Simulation summary

r²SCAN predicts that a Si dangling bond (backed by three Si) near the interface of Al2O3 on Si(001) (0.5 Å into the Si from interface 2, the lower (001) face of Si against Al2O3, total charge 0, reaction: Si• + NH3 → Si-NH2 + H) (remark: one path at one site in one model; the bonds that change differ from those named; the end is hardly a minimum; the products have a lower arrangement; only H's modes are counted; not checked against measurements) has a zero-point energy correction to the forward activation energy, with hydrogen of -0.237 eV, a ZPE correction to the forward barrier (D) of -0.168 eV, a ZPE correction to the reverse activation energy (H) of -0.039 eV, a zero-point vibrational energy correction to the reverse activation barrier, deuterium isotope of -0.027 eV, a ΔZPE of reaction for H of -0.198 eV and a ZPE correction to the reaction energy (D) of -0.140 eV.
r²SCAN predicts that an O vacancy near the interface of SiO2 on Si(001) (model 3) (0.9 Å into the Si from interface 1, total charge +1, reaction: Si-H-Si → Si-Si + H on a nearby anion) (remark: one path at one site in one model; only H's modes are counted; not checked against measurements) has a zero-point energy correction to the forward activation energy, with hydrogen of -0.052 eV, a ZPE correction to the forward barrier (D) of -0.037 eV, a ZPE correction to the reverse activation energy (H) of -0.188 eV, a zero-point vibrational energy correction to the reverse activation barrier, deuterium isotope of -0.133 eV, a ΔZPE of reaction for H of 0.136 eV and a ZPE correction to the reaction energy (D) of 0.096 eV.
r²SCAN predicts that an O vacancy near the SiO2/polar-Al0.25Ga0.75N interfaces (1.4 Å into the amorphous SiO2 from interface 1, the metal face, (0001), of Al0.25Ga0.75N against SiO2, total charge +1, reaction: H in the O vacancy → the vacancy + H on a nearby anion) (remark: one path at one site in one model; the products have a lower arrangement; only H's modes are counted; not checked against measurements) has a zero-point energy correction to the forward activation energy, with hydrogen of -0.088 eV, a ZPE correction to the forward barrier (D) of -0.062 eV, a ZPE correction to the reverse activation energy (H) of -0.165 eV, a zero-point vibrational energy correction to the reverse activation barrier, deuterium isotope of -0.117 eV, a ΔZPE of reaction for H of 0.077 eV and a ZPE correction to the reaction energy (D) of 0.055 eV.
r²SCAN predicts that the •Si≡Si3 defect near the HfO2/Si(001) interface (0.7 Å into the Si from interface 2, the lower (001) face of Si against HfO2, total charge 0, reaction: Si-H → H in one of that atom's back bonds) (remark: one path at one site in one model; the end is hardly a minimum; the products have a lower arrangement; only H's modes are counted, with one too many at the saddle; the same calculation in HSE06 missed its lab check) has a zero-point energy correction to the forward activation energy, with hydrogen of -0.041 eV, a ZPE correction to the forward barrier (D) of -0.029 eV, a ZPE correction to the reverse activation energy (H) of -0.027 eV, a zero-point vibrational energy correction to the reverse activation barrier, deuterium isotope of -0.019 eV, a ΔZPE of reaction for H of -0.014 eV and a ZPE correction to the reaction energy (D) of -0.010 eV.